Calculated properties

formula  system  functional  remark  result
otherwise H-covered Si(001)-2×1  reaction Si3H8(g) → SiH(SiH3)2* + H* (dissociative adsorption; SiH(SiH3)2 goes to the Ge atom and H to the Si atom) at the two atoms of one dimer (bare Si and bare Ge), 2.36 nm² cell  RPBE//r2SCAN+rVV10  not checked against measurements  E_ads before reaction (negative = bound) 0.14 eV; overall reaction energy, from the separated reactants to the product -1.32 eV
bare m-HfO2(001) surface  etch step CH3Cl(g) → CH3 (on 1 O) + Cl (on 2 Hf) (CH3Cl breaking its C-Cl bond), surface unit cell of 1.06 nm²  rev-vdW-DF2//r2SCAN+rVV10  not checked against measurements; the surface is metastable, as it has a lower form  E_ads before reaction (negative = bound) -0.76 eV; reaction energy ΔE_r from the isolated reactants to the product -1.78 eV
AlN(0001) with adsorbed H  reaction GaCH3(g) + H* → GaH(CH3)* (insertion in a surface bond) at a surface Al atom, 75% H coverage of the top-layer atoms, lateral cell area 1.00 nm²  r2SCAN+rVV10  not checked against measurements  E_ads before reaction (negative = bound) -2.94 eV
clean Ge(001)-2×1 at an in-plane strain of −3.0%  reaction BH3(g) → BH2* + H* (dissociative adsorption) at the two atoms of one dimer (bare Ge and bare Ge), surface cell area 2.41 nm²  r2SCAN+rVV10  not checked against measurements  E_ads before reaction (negative = bound) -1.44 eV
clean Si(001)-(2×1) surface with one C substituted just below the reaction site  reaction GeH4(g) → GeH3* + H* (dissociative adsorption) at the two atoms of one dimer (bare Si and bare Si), surface cell area 2.36 nm²  HSE06-D3(BJ)//r2SCAN+rVV10  not checked against measurements  E_ads before reaction (negative = bound) -0.55 eV; overall reaction energy, from the separated reactants to the product -2.69 eV
β-Si3N4(0001) passivated by 6.0 NH2 and 6.0 NH per nm²  etch step (*N)Si(OH)3 + HF(g) → *NH + SiF(OH)3(g) (HF breaking the last Si-N back bond; once the site has reacted with 2 H2O), surface unit cell of 1.50 nm²  rev-vdW-DF2//r2SCAN+rVV10  not checked against measurements  E_ads before reaction (negative = bound) -0.92 eV; net reaction energy including product desorption, relative to the separated reactants -0.52 eV; reaction energy to the adsorbed products, referenced to the separated reactants, excluding desorption -1.69 eV; desorption energy (E_des) of the gas-phase product 1.18 eV
α-cristobalite SiO2(101) with 4.9 single Si-OH groups per nm²  reaction O-Ru(C5H5)(CO)2* + H2O → O-Ru(OH)(CO)2* + CpH (co-reactant's ligand exchange; following O-H* + RuCpEt(CO)2 → O-Ru(C5H5)(CO)2* + C2H6; the grafted Ru is bonded to one O of the surface), surface cell area 1.63 nm²  ωB97M-V//r2SCAN+rVV10  not checked against measurements  E_ads before reaction (negative = bound) -0.65 eV; overall reaction energy, from separated reactants to separated products 2.72 eV; energy of the separated products relative to the separated reactants, at the best site found 1.69 eV; reaction energy to the adsorbed product state, referenced to the separated reactants, before desorption 0.99 eV; E_des of the gaseous product 1.73 eV
fluorinated rutile TiO2(110) (5.2 terminal F/nm², 5.2 bridging F/nm²)  etch step *TiF2 + HF(g) → *TiF2-F + H (on 1 O) (HF splitting its H-F bond), initial bonds (Å) of one Ti at the site: O 1.86, O 1.90, O 1.90, O 2.02, F 1.97, F 1.97, cell area (nm²): 1.15  rev-vdW-DF2//r2SCAN+rVV10  not checked against measurements; sensitive to the slab's thickness; the surface is metastable, as it has a lower form  E_ads before reaction (negative = bound) -0.20 eV; reaction energy ΔE_r from the isolated reactants to the product 0.60 eV
bare silicon (001) wafer surface, 2×1 reconstructed  reaction Si3H8(g) → Si3H7* + H* (dissociative adsorption) at neighbouring atoms of two dimers in one row (bare Si and bare Si), surface cell area 2.36 nm²  RPBE//r2SCAN+rVV10  not checked against measurements  E_ads before reaction (negative = bound) 0.18 eV; reaction energy relative to the separated reactants, product at the best site found -1.36 eV
bare (100) surface of MgO  etch step NF3(g) → F (on 1 Mg) + NF2 (on 3 Mg and 1 O) (NF3 breaking its N-F bond), 1.41 nm² supercell  RPBE//r2SCAN+rVV10  not checked against measurements  adsorption energy E_ads before reaction (negative = exothermic) 0.15 eV; energy of the product state with respect to the non-interacting reactants -0.15 eV
clean Si(001)-(2×1) with one As atom in the nearest equivalent top-layer site not bonded to the reaction site  reaction SiH2Cl2(g) → SiHCl2* + H* (dissociative adsorption) at the two atoms of one dimer (bare Si and bare Si), surface cell area 2.36 nm²  HSE06-D3(BJ)//r2SCAN+rVV10  not checked against measurements  E_ads before reaction (negative = bound) -0.52 eV; overall reaction energy, from the separated reactants to the product -2.57 eV
H-passivated GaN(0001), except at the reaction site  reaction NH3(g) + Cl* → NH2* + HCl(g) (exchange with a surface group; the molecule's H atom bonds to the surface group's Cl atom, and the rest of the molecule stays on the surface) at a surface Ga atom, θ_H = 0.75 ML, neighbouring Ga site occupied by H, cell area 1.05 nm²  r2SCAN+rVV10  not checked against measurements  E_ads before reaction (negative = bound) -2.17 eV; overall reaction energy, from separated reactants to separated products 0.72 eV
bare amorphous InGaZnO4  etch step *GaBr + *O + HBr(g) → *GaBr-Br + *O-H (HBr splitting its H-Br bond; once the site has reacted with 1 HBr), at a site with one Ga that starts bonded to O at 1.83, O at 1.86, O at 1.87 and Br at 2.28 Å, 1.16 nm² cell  rev-vdW-DF2//r2SCAN+rVV10  not checked against measurements; one patch of a glass that a learned potential made  adsorption energy E_ads before reaction (negative = exothermic) -0.80 eV
bare Cu2O(111) surface  ligand transfer O* + SOCl2 → O-SOCl* + Cl*, which hands Cl to a top Cu atom (originally bonded to 1 O), surface unit cell of 1.24 nm²  r2SCAN+rVV10  not checked against measurements  E_ads before reaction (negative = bound) -1.11 eV; reaction energy ΔE_r from the isolated reactants to the product -2.94 eV
(100) surface of δ-ZnCl2  ligand transfer Cl* + Al(CH3)3 → CH3* + AlCl(CH3)2, which hands CH3 to a top Zn atom (originally bonded to 4 Cl), surface unit cell of 1.82 nm²  rev-vdW-DF2//r2SCAN+rVV10  not checked against measurements  E_ads before reaction (negative = bound) -0.44 eV; net reaction energy including product desorption, relative to the separated reactants 0.32 eV; reaction energy to the adsorbed products, referenced to the separated reactants, excluding desorption -0.12 eV; desorption energy (E_des) of the gas-phase product 0.44 eV; net reaction energy including product desorption, relative to the separated reactants, for the lowest-energy surface form found 0.23 eV
bare InAs(110) surface  reaction SiMe3(NMe2) → SiMe3* + NMe2* (dissociative adsorption), surface cell area 1.57 nm²  rev-vdW-DF2//r2SCAN+rVV10  not checked against measurements  E_ads before reaction (negative = bound) -0.88 eV; overall reaction energy, from the separated reactants to the product -0.11 eV
bare tetragonal SrTiO3(001), SrO-ended  etch step CH3F(g) → CH3 (on 1 O) + F (on 2 Sr) (CH3F breaking its C-F bond), 1.21 nm² cell  HSE06-D3(BJ)//r2SCAN+rVV10  not checked against measurements  E_ads before reaction (negative = bound) -0.45 eV; reaction energy ΔE_r from the isolated reactants to the product -1.72 eV
Ru(0001), with a quarter layer of O in hcp hollows (2×2)  etch step *Ru + *OH + HBr(g) → *Ru-Br + H2O(g) (HBr turning OH into H2O; once the site has reacted with 1 HBr), 1.01 nm² cell  r2SCAN+rVV10  not checked against measurements; the reference surface relaxed to a lower form  E_ads before reaction (negative = bound) -0.34 eV; E_rxn at the best site found, isolated reactants to isolated products -1.66 eV; reaction energy to the adsorbed products, referenced to the separated reactants, excluding desorption -1.77 eV
hydroxylated wurtzite ZnO(0001) with 5.6 bridging OH/nm²  reaction O-H* + SnBr4 → O-SnBr3* + HBr (first ligand exchange), surface cell area 1.08 nm²  RPBE//r2SCAN+rVV10  not checked against measurements; the polar slab has an unscreened field  E_ads before reaction (negative = bound) -1.14 eV; overall reaction energy, from separated reactants to separated products 0.79 eV; energy of the separated products relative to the separated reactants, at the best site found -0.09 eV; reaction energy to the adsorbed product state, referenced to the separated reactants, before desorption 0.94 eV; E_des of the gaseous product -0.16 eV
InN(0001) with adsorbed H  reaction GaCH3(g) + H* → GaH(CH3)* (insertion in a surface bond) at a surface In atom, 75% H coverage of the top-layer atoms, lateral cell area 1.30 nm²  rev-vdW-DF2//r2SCAN+rVV10  not checked against measurements  E_ads before reaction (negative = bound) -2.15 eV; overall reaction energy, from the separated reactants to the product -1.62 eV